First-principles data

Ag1 Ge2 Hf1(101) (P4/nmm) (film thickness 10.7 Å) was studied in HISS, where its electron work function equals 5.02 eV.
Ca2GeS4 (Fddd) was studied in r²SCAN+D3(BJ), where its E_form equals -1.64 eV atom⁻¹.
Within r2SCAN, In substituting for Ga in Mg2Ir5GaB2 (P4/mbm) (1 in 4) (remark: doubtful) is found to have a density of states within about 0.4 eV of the Fermi energy of 0.270 states/eV per atom.
Within r2SCAN, a neutral lithium antisite on the niobium site in Ba3 Li1 Nb2 O9 (P3̄m1) (periodic cell with 30 atoms) is found to have an average outward displacement of the defect's nearest neighbors of 0.106 angstrom and a maximum host-atom displacement of 0.209 angstrom.
Within HSE06, Ca2 In2 N1 Sr2 (I4₁/amd) is found to have a density of states within about 0.4 eV of the Fermi energy of 0.305 states/eV per atom.
Ag1 Sc2 Zr2(110) (I4/mmm) (film thickness 6.7 Å) was studied in r2SCAN, where its density of states within about 0.2 eV of the Fermi energy equals 1.138 states/eV per atom.
Lu substituting for Ba in BaHSI (P63mc) (1 in 8) was studied in WC, where its theoretical widest DOS gap near the Fermi level E_F equals 2.762 eV and its theoretical energy of the lowest unoccupied state relative to the highest occupied state equals 0.000 eV.
Within LDA, Al1 As1 Zr4 (P4/mcc) is found to have a density of states within about 0.4 eV of the Fermi energy of 0.685 states/eV per atom.
Within r2SCAN, neutral oxygen at an interstitial site in As3 Si1 Ti2 (P4̄m2) (periodic cell with 24 atoms) is found to have a maximum host-atom displacement of 0.385 angstrom.
Within r2SCAN, Nb substituting for Cu in stannite Cu2CdSnSe4 (I-42m) (1 in 8) (remark: doubtful: the moment doesn't fit the electron count, so bands are partly filled on this k-mesh) is found to have a net magnetic moment of the simulation cell (spin only) of 1.099 Bohr magnetons and a highest spin magnetic moment among all atomic sites of 0.845 Bohr magnetons.
Within GFN1-xTB (tight binding), Nb2 S7 Se1 W2 (P3m1) (remark: doubtful: it relaxed to a cell whose proportions differ from the given one's by over 8%) is found to have a density of states within about 0.4 eV of the Fermi energy of 0.558 states/eV per atom.
Y substituting for In in hexagonal InGaO3 (P63/mmc) (1 in 6) was studied in LDA (remark: doubtful: it includes the strain energy of another functional's geometry), where its substitution energy E_sub equals -4.91 eV.